Simulation summary

Crystal  Method  Ga–C bond distance (reacting bond, first reactant) [Å]  Mayer's bond order for the reacting gallium-carbon bond in the first-listed reactant  Hirshfeld charge of Ga in the first reactant [e]  Separation between the B and H atoms of the second reactant's reacting bond [Å]  Mayer bond order of the second reactant's reacting boron–hydrogen bond  Hirshfeld charge on B in the second reactant [e]
the gas-phase ligand exchange GaH2(C2H5) + BH3 → GaH3 + BH2CH2CH3  ωB97X-D3(BJ)  1.97  1.01  0.42  1.20  0.98  0.18